According to HSE06, monoclinic Na2ZnSiSe2S2 (C2) (remark: doubtful: it relaxed to a cell whose proportions differ from the given one's by over 8%) has an electron effective mass of 0.26 m_0.
At the PBEsol level, orthorhombic PbCd2Se3 (Imm2) shows an electron effective mass of 0.35 m_0.
According to HSE06, cubic CdHe2HfF6 (Fm-3m) has an electron effective mass of 0.78 m_0.
At the LDA level, Li2TlSbBr6 (R-3) shows an electron effective mass of 0.54 m_0.